Q: What does DFT-r2SCAN give for CuInSSe (I212121) (-0.75% uniaxial strain along [001])?
A: The length of lattice vector a is 5.670 angstrom, the b-axis length is 5.679 angstrom, the c is 11.33 angstrom, the ρ is 5.271 g/cm³, the mean nearest-neighbour (NN) spacing is 2.385 angstrom and the minimum distance from In to its nearest neighbors is 2.516 angstrom.

Task: estimate the DFT-r2SCAN result for barium copper gold fluoride (BaCuAuF6) (#5) (remark: doubtful).
Answer: length of lattice vector a 7.719 angstrom, b-axis length 5.702 angstrom and angle between the a and c axes of the conventional cell 119.8 deg